DFT results

Pd2AgCu3 (I4/mmm, tetragonal), ordered I4/mmm structure with 67% unlike-atom pairs | HSE06 (remark: doubtful: it includes the strain energy of another functional's geometry) | heat of formation: -0.16 eV atom⁻¹
Cu2CdSnS3Se (P1) | B3LYP | computed band gap: 1.24 eV